Computed values

formula	case	functional	remark	result
Mn substituting for Si at the Σ5 (210)[001] symmetric tilt grain boundary in fluorite NiSi2	one solute atom per 1.30 nm²	RPBE	not checked against measurements; the cut leaves faces that lie above the crystal's plain ones	Rice-Wang change in cleavage work per impurity atom (negative when embrittling), impurity at its minimum-energy site on either cleaved surface 0.19 eV
H in an interstitial site at the commensurate IrAl(110)/low-quartz SiO2(0001) interface with O termination on the SiO2 side	one solute atom per 1.27 nm², matched at 10:6 surface cells, rotated by 0°, SiO2 strained by 1.4% and -0.6%	RPBE	the same calculation in r2SCAN missed its lab check; an idealized interface, with no sites tried inside the SiO2; the partner has distorted; the fracture surfaces are metastable; the conductor would break within itself first; the bare oxygen-rich face may have a lower form	solute-induced change in the work of separation per solute atom in the Rice-Wang model, solute on the IrAl side after fracture (negative = embrittling) 0.10 eV
Re solute atom at the [1-10]-axis Σ3 symmetric tilt CSL boundary on the (111) plane of bcc W	one solute atom per 0.70 nm²	RPBE	only its sign in r2SCAN was checked against measurements	Rice-Wang change in cleavage work per impurity atom (negative when embrittling), impurity at its minimum-energy site on either cleaved surface 0.13 eV
Mn at the Ir(111)/3C-SiC(111) coincidence interface with Si-terminated SiC	one solute atom per 0.77 nm², matched at 4:3 surface cells, rotated by 30°, SiC strained by 1.9% and 1.9%	r2SCAN	this method missed its lab check; an idealized interface, with no sites tried inside the SiC; the conductor would break within itself first	Rice-Wang change in work of separation per solute atom, solute on the Ir fracture surface (negative if embrittling) 0.03 eV; change in work of separation per area for cleavage that leaves the solute on iridium 0.01 J/m2
Zr at the Σ19 (116)[1-10] symmetric tilt grain boundary in bcc Mo	one solute atom per 0.61 nm²	RPBE	only its sign in r2SCAN was checked against measurements	Rice-Wang change in cleavage work per impurity atom (negative when embrittling), impurity at its minimum-energy site on either cleaved surface 0.24 eV
Cr at the coincidence interface of Cu(111) with Ti-terminated TiN(111)	one solute atom per 0.66 nm², matched at 4:3 surface cells, rotated by 30°, TiN strained by -2.4% and -2.4%	r2SCAN	this method missed its lab check; an idealized interface, with no sites tried inside the TiN; the conductor would break within itself first	Rice-Wang change in work of separation per solute atom, solute on the Cu fracture surface (negative if embrittling) 0.00 eV; change in work of separation per area for cleavage that leaves the solute on copper 0.00 J/m2
Ga at the coincidence-site interface joining Mo(110) to TiN(001)	one solute atom per 0.84 nm², matched at 12:10 surface cells, rotated by 26.2°, TiN strained by -1.9% and -4.1%	PBEsol	the same calculation in r2SCAN missed its lab check; an idealized interface, with no sites tried inside the TiN; the fracture surfaces are metastable	solute-induced change in the work of separation per solute atom in the Rice-Wang model, solute on the TiN side after fracture (negative = embrittling) 1.86 eV
Al_Si at the coincidence interface of Pnma NiSi(010) and WC-type TaN(0001) terminated by Ta	one solute atom per 1.42 nm², matched at 5:19 surface cells, rotated by 7.4°, TaN strained by 3.5% and -3%	r2SCAN	this method missed its lab check; an idealized interface, with no sites tried inside the TaN; the host has moments that may be an artifact; the conductor would break within itself first	solute-induced change in the work of separation per solute atom in the Rice-Wang model, solute on the TaN side after fracture (negative = embrittling) 0.39 eV; change in Griffith work of interfacial separation due to the solute, per unit area, solute on the TaN free surface after cleavage 0.04 J/m2
Al-for-Si substitution at the CSL interface of tetragonal MoSi2(110) and TiN(111) (N-terminated)	one solute atom per 0.71 nm², matched at 4:9 surface cells, rotated by 0.1°, TiN strained by 0.9% and 0.6%	PBEsol	the same calculation in r2SCAN missed its lab check; an idealized interface, with no sites tried inside the TiN; the fracture surfaces are metastable	solute-induced change in the work of separation per solute atom in the Rice-Wang model, solute on the TiN side after fracture (negative = embrittling) -0.46 eV
Ru substituting for Al at the Σ5 (210)[001] symmetric tilt grain boundary in NiAl with the CsCl structure	one solute atom per 0.73 nm²	r2SCAN	not checked against measurements; the host has moments that may be an artifact	Rice-Wang change in cleavage work per impurity atom (negative when embrittling), impurity at its minimum-energy site on either cleaved surface 0.93 eV; solute-induced change in work of separation, with the solute at its most stable site on either fracture surface 0.20 J/m2; E_seg^FS (substitutional in bulk NiAl → lowest-energy site on either fracture surface, negative = bound) -0.33 eV
interstitial F at the coincidence interface of tetragonal MoSi2(110) with N-terminated wurtzite AlN(000-1)	one solute atom per 0.71 nm², matched at 4:9 surface cells, rotated by 0.1°, AlN strained by -2.8% and -3.1%	RPBE	the same calculation in r2SCAN missed its lab check; an idealized interface, with no sites tried inside the AlN; a lower, rearranged form isn't counted; a lower, rearranged form on a fracture surface isn't counted; the conductor would break within itself first; the fracture surfaces are metastable; includes a transfer of charge that parted faces wouldn't have	solute-induced change in the work of separation per solute atom in the Rice-Wang model, solute on the AlN side after fracture (negative = embrittling) 0.08 eV
Ge at the Mo(110)/Ru(0001) coincidence interface	one solute atom per 1.05 nm², matched at 15:16 surface cells, rotated by 24.7°, Ru strained by 3% and 0.9%	PBEsol	the same calculation in r2SCAN missed its lab check; an idealized interface, with no sites tried inside the Ru	Rice-Wang change in work of separation per solute atom, solute on the Ru fracture surface (negative if embrittling) -0.56 eV
Ir (fcc) sigma-9 (221)[1-10] symmetric tilt boundary containing W	one solute atom per 0.89 nm²	PBEsol	only its sign in r2SCAN was checked against measurements	Rice-Wang change in cleavage work per impurity atom (negative when embrittling), impurity at its minimum-energy site on either cleaved surface -0.19 eV
Ti substituted for Mo at the coincidence heterointerface between (110)-oriented tetragonal MoSi2 and (110)-oriented bcc Ta	one solute atom per 1.06 nm², matched at 3:7 surface cells, rotated by 24.7°, Ta strained by 1.4% and -3.1%	RPBE	the same calculation in r2SCAN missed its lab check; an idealized interface, with no sites tried inside the Ta; the conductor would break within itself first	solute-induced change in the work of separation per solute atom in the Rice-Wang model, solute on the MoSi2 side after fracture (negative = embrittling) -0.49 eV
boron at the coincidence-lattice interface of molybdenum (110) with the (0001) face of β-phase Si3N4	one solute atom per 1.05 nm², matched at 15:2 surface cells, rotated by 19.5°, Si3N4 strained by 3.6% and 1.5%	r2SCAN	this method missed its lab check; an idealized interface, with no sites tried inside the Si3N4; the fracture surfaces are metastable	Rice-Wang change in work of separation per solute atom, solute on the Mo fracture surface (negative if embrittling) 0.34 eV; change in work of separation per area for cleavage that leaves the solute on molybdenum 0.05 J/m2
As substituting for Si at the coincidence interface of Si-terminated NiSi2(111) with Si-terminated 3C-SiC(111)	one solute atom per 1.13 nm², matched at 9:13 surface cells, rotated by 13.9°, SiC strained by 2.9% and 2.9%	PBEsol	the same calculation in r2SCAN missed its lab check; an idealized interface, with no sites tried inside the SiC; the conductor would break within itself first	solute-induced change in the work of separation per solute atom in the Rice-Wang model, solute on the NiSi2 side after fracture (negative = embrittling) -0.51 eV
W solute atom at the Σ3 (112) symmetric tilt grain boundary about [1-10] in fcc Cu	one solute atom per 0.63 nm²	PBEsol	only its sign in r2SCAN was checked against measurements	Rice-Wang change in cleavage work per impurity atom (negative when embrittling), impurity at its minimum-energy site on either cleaved surface 0.14 eV
solute Ta at the coherent Rh(111)/Ru(0001) heterointerface	one solute atom per 0.75 nm², matched at 1:1 surface cells, rotated by 0°, Ru strained by -0.6% and -0.6%	PBEsol	the same calculation in r2SCAN missed its lab check; an idealized interface, with no sites tried inside the Ru; the conductor would break within itself first	Rice-Wang change in work of separation per solute atom, solute on the Rh fracture surface (negative if embrittling) -0.53 eV
interstitial F atom at the MoSi2(110) (tetragonal) / Ru(0001) coincidence heterointerface	one solute atom per 1.24 nm², matched at 7:19 surface cells, rotated by 4.2°, Ru strained by 1.6% and 1.3%	PBEsol	the same calculation in r2SCAN missed its lab check; an idealized interface, with no sites tried inside the Ru; the conductor would break within itself first	Rice-Wang change in work of separation per solute atom, solute on the Ru fracture surface (negative if embrittling) -3.35 eV
Mn on the Mo site at the (103)[010] symmetric tilt grain boundary in C11b MoSi2	one solute atom per 0.99 nm²	PBEsol	not checked against measurements	Rice-Wang change in cleavage work per impurity atom (negative when embrittling), impurity at its minimum-energy site on either cleaved surface -0.66 eV
Zr at the Ru(0001)/Si-terminated 3C-SiC(111) coincidence interface	one solute atom per 0.76 nm², matched at 4:3 surface cells, rotated by 30°, SiC strained by 1.4% and 1.4%	r2SCAN	this method missed its lab check; an idealized interface, with no sites tried inside the SiC; a lower, rearranged form on a fracture surface isn't counted; includes a transfer of charge that parted faces wouldn't have	solute-induced change in the work of separation per solute atom in the Rice-Wang model, solute on the SiC side after fracture (negative = embrittling) 1.75 eV; change in Griffith work of interfacial separation due to the solute, per unit area, solute on the SiC free surface after cleavage 0.37 J/m2
interstitial F in the coincidence interface between Ta-terminated WC-type TaN(0001) and Si-terminated NiSi2(111)	one solute atom per 0.88 nm², matched at 7:12 surface cells, rotated by 10.9°, TaN strained by -1% and -1%	PBEsol	the same calculation in r2SCAN missed its lab check; an idealized interface, with no sites tried inside the TaN; the conductor would break within itself first	solute-induced change in the work of separation per solute atom in the Rice-Wang model, solute on the NiSi2 side after fracture (negative = embrittling) -2.15 eV
Si-site Sb at the coincidence heterointerface of CoSi2(111) (Si termination) with TaN(0001) (WC prototype, Ta termination)	one solute atom per 0.86 nm², matched at 7:12 surface cells, rotated by 10.9°, TaN strained by -2.2% and -2.2%	RPBE	the same calculation in r2SCAN missed its lab check; an idealized interface, with no sites tried inside the TaN; the conductor would break within itself first	solute-induced change in the work of separation per solute atom in the Rice-Wang model, solute on the CoSi2 side after fracture (negative = embrittling) -1.89 eV
interstitial O at the coincidence interface of Al-terminated θ-CuAl2(001) with O-terminated α-quartz SiO2(0001)	one solute atom per 1.08 nm², matched at 3:5 surface cells, rotated by 15°, SiO2 strained by 3.5% and -0.4%	RPBE	the same calculation in r2SCAN missed its lab check; an idealized interface, with no sites tried inside the SiO2; the partner has distorted; the conductor would break within itself first; the fracture surfaces are metastable; the bare oxygen-rich face may have a lower form	solute-induced change in the work of separation per solute atom in the Rice-Wang model, solute on the CuAl2 side after fracture (negative = embrittling) 0.18 eV